Simulation summary

formula, space group, functional, remark, enthalpy of formation [eV per atom]
ScZrCu2Ga2, P-6m2, r²SCAN+D3(BJ)+SOC, -, -0.54
Na5NCl2, No. 166, HSE06, doubtful: it includes the strain energy of another functional's geometry, -0.79
K2SiP2, No. 72, PBEsol, -, -0.50
ZnLiBO3, No. 2, RPA@r²SCAN, -, -2.32